Computed values

| Formula | Space group | System | Functional | Remark | λep | Electron mean free path (EMFP) at 300 K [nm] |
|---|---|---|---|---|---|---|
| Sr4As | Pm-3m | on the lattice of Ba4As | r2SCAN meta-GGA | doubtful | 0.423 | 2.938 |
| δ-hafnium nitride | - | - | r2SCAN meta-GGA | - | 0.956 | 4.350 |
| VGe | P213 | on the lattice of TaGe | r2SCAN meta-GGA | - | 0.563 | 2.573 |
| HfTaNbC3 | P3m1 | +1.2% biaxial strain in the (11-20) plane | DFT (PBEsol) | - | 0.602 | 5.450 |
| ZrTa2MoB4 (zirconium tantalum molybdenum boride) | Pmm2 | - | r2SCAN meta-GGA | - | 0.272 | 11.92 |
| CuPdIn intermetallic | C2/m | lattice parameters set to PtPdIn values | DFT (PBEsol) | - | 0.462 | 8.253 |
| WNbMo6 intermetallic | Amm2 | - | r2SCAN meta-GGA | - | 0.312 | 16.28 |
| ordered Hf0.5Zr0.5C | Pmmn | - | DFT (PBEsol) | - | 0.174 | 22.20 |
| ZrMo2C2 (zirconium molybdenum carbide) | Immm | - | DFT (PBEsol) | - | 0.930 | 3.497 |
| Ta2Al3 intermetallic | C2/m | lattice parameters set to V2Al3 values | r2SCAN meta-GGA | - | 0.386 | 8.273 |
| ordered Si0.5Ge0.25Sn0.25 | Cm | - | DFT (PBEsol) | - | 0.641 | 8.651 |
| MoRh2 intermetallic | Cmcm | lattice parameters set to MoPd2 values | r2SCAN meta-GGA | - | 0.613 | 3.359 |